DFT results

crystal, space group, system, method, remark, result, measured
MgSnO3, P21/m, -3% biaxial strain in the (001) plane, SOGGA11-X, -, "calculated direct gap Eg,dir 5.222 eV", -
InAlN2, P3m1, -, rev-vdW-DF2, -, "calculated direct gap Eg,dir 0.674 eV", "Al0.5In0.5N (alloy, wurtzite, P63mc): optical gap 2.56 eV (film, sputtered on sapphire, degenerate n-type 10^20-10^21 cm-3, Burstein-Moss shifted)"
Li2PbGeSeS3, Cm, -, PBEsol, -, polycrystalline transverse sound velocity 2.046 km s⁻¹; Debye temperature ΘD from the average sound velocity 246.6 K, -
Zn3S2Te, I-4m2, -, PBEsol, without LO-TO splitting, ω_max(Γ) 303 cm^-1, -